Computed values

At the r2SCAN+D4 level, ordered Hf1.5Ti0.5Po [#51] shows an atomic volume of 25.6 Å³/atom. At the r2SCAN+rVV10 level, Rb2C14Te3 [#1] shows an atomic volume of 20.1 Å³/atom. According to band alignment (HSE06, as a correction to r2SCAN+rVV10), a (011) slab of lithium antimonate (LiSbO3) [#52] (against: InP) (remark: from the mean of two faces 1.9 eV apart; about 0.9 eV less on a face of like energy) has an E_CBM − E_CBM(InP) for the most stable facet in HSE06 of 0.54 eV and a minimum band offset relative to InP (HSE06) of 0.54 eV. According to r²SCAN, 1H-CaAlSi [#187] has an average energy of a set of vacancies of 1.14 eV. According to HSE06, K8Sr8Sn8HCl39 [#1] has a calculated band gap with SOC of 3.54 eV. According to r²SCAN, Ni2Pd4AgAu3 [#12] (remark: the magnetic order is undecided) has a net magnetic moment μ of 0.29 μ_B/atom. At the r2SCAN+rVV10 level, zinc iodide (ZnI2) [#142] shows a net magnetic moment μ of 0.00 μ_B/atom. According to RPBE, the Pd6AlSnSi(11-21) surface [#174] has an Ead of O using RPBE of 0.36 eV, a *CO adsorption energy ΔE from RPBE of -1.16 eV and a RPBE adsorption energy of O relative to that of CO of 1.52 eV. According to r²SCAN, CuAlP4 [#14] has a bulk modulus B0 of 88 GPa. According to r2SCAN+rVV10, Li2GeI4 [#166] has a mass per unit volume of 4.22 g/cm^3, an energy relative to competing phases of 32 meV per atom and an E_coh of 2.75 eV per atom. At the r2SCAN+rVV10 level, the (112) surface of Mg9Sb2Te6 [P-42m] shows a γ_surf of 0.48 J m⁻². According to r²SCAN, Nd2CdTe4 [#227] has a shear modulus of 13 GPa and an E-modulus of 36 GPa. According to PBEsol, the KLaTh2Te4(01-18) surface [#166] has a γ_surf of 0.48 J m⁻². At the r²SCAN level, Li2Sc2Hf5N8 [#164] shows an atomic volume of 11.0 Å³/atom. At the r²SCAN level, Tc2Ga3Si [#99] shows a shear modulus of 105 GPa and an E-modulus of 264 GPa. According to r2SCAN+U, the CuAl2BO6(101) surface [#62] has an E_vac − E_VBM of 7.17 eV.